DFT results

We ran transition-state theory on rev-vdW-DF2//r2SCAN+rVV10 on the reaction O-H* + HfCpCl3 → O-Hf(C5H5)Cl2* + HCl (HfCpCl3 = trichloro(cyclopentadienyl)hafnium) at a full inhibitor layer of (dimethylamino)trimethylsilane (bound by SiMe3(NMe2) + H* → SiC3H9* + C2H7N; 2.8 per nm²), less one molecule per cell, on a-SiO2 with an OH site density of 4.1 sites/nm² (1.45 nm² periodic slab, gas held at 10 Pa) (remark: not checked against measurements; one patch of a glass that a learned potential made; the slab has a lower form; with estimated vibrations) and found that its Arrhenius activation energy for reaction from the adsorbed state (250 °C) is 0.69 eV, its log k (base 10, k in s⁻¹) for the surface reaction from the adsorbed state at 250 °C is 5.3, its log10 of the rate constant of the reverse reaction in s⁻¹ at 250 °C is 10.0 and its log10 of the reaction probability per surface collision at 250 °C is -7.0.